Simulation summary

* HfO (P-62m): PBEsol+SOC mean density of states in a window of roughly ±0.4 eV centred on EF 0.062 states/eV per atom
* MnCo2Al (Fm-3m, No. 225), Pb_Mn defect, Pb doping level: 12.5%: r2SCAN+rVV10 mean density of states in a window of roughly ±0.4 eV centred on EF 0.670 states/eV per atom, degree of spin polarisation around EF 14.14 %, total magnetic moment per cell 32.11 μ_B, maximum local spin moment 3.073 μ_B
* Ba3ScPb2O9 (P-3m1, No. 164), Cd_Pb defect, 1 out of 4: r²SCAN mean density of states in a window of roughly ±0.4 eV centred on EF 0.708 states/eV per atom
* WC-type molybdenum mononitride, Zn_Mo defect, Zn doping level: 12.5%: PBEsol+SOC mean density of states in a window of roughly ±0.4 eV centred on EF 0.443 states/eV per atom
* ZrNbGa (I4/mmm, No. 139), Al_Ga defect, 1 out of 10: PBEsol mean density of states in a window of roughly ±0.4 eV centred on EF 0.776 states/eV per atom
* ZrCuAl (P-6m2): r2SCAN-L mean density of states in a window of roughly ±0.4 eV centred on EF 0.599 states/eV per atom
* Hf3CP (Cmcm, No. 63), B_C defect, 1 out of 6: MS-PBEl mean density of states in a window of roughly ±0.4 eV centred on EF 0.393 states/eV per atom
* Ti4Ni4GeSi3 (Pm, No. 6), Sc_Ti defect (next to 1 Ge, 6 Ni and 4 Si), Sc doping level: 12.5%: LDA mean density of states in a window of roughly ±0.4 eV centred on EF 0.567 states/eV per atom
* MgCu3Zn2 (P63/mmc, No. 194): optPBE-vdW mean density of states in a window of roughly ±0.4 eV centred on EF 0.250 states/eV per atom
* HfZrNb2S8 (C2/m), neutral S vacancy (site 4 of 4), 24-atom cell: HSEsol mean density of states in a window of roughly ±0.4 eV centred on EF 0.406 states/eV per atom
* L12 AuCu3 (Pm-3m), Ge substituting for Au, 1 in 8: optB86b-vdW mean density of states in a window of roughly ±0.4 eV centred on EF 0.297 states/eV per atom
* HfMoN (P4/nmm, No. 129): MVS mean density of states in a window of roughly ±0.4 eV centred on EF 0.390 states/eV per atom